First-principles data

CH3-terminated Si(111), one impact of a neutral 25 eV Ar atom, incident along the normal, on a line that passes 1.03 Å from H 2.3 Å above the top and 1.30 Å from H 2.3 Å above the top, slab at 0 K / r2SCAN molecular dynamics (remark: one trajectory, not a mean) / greatest recoil energy of any of the slab's H atoms: 1.13 eV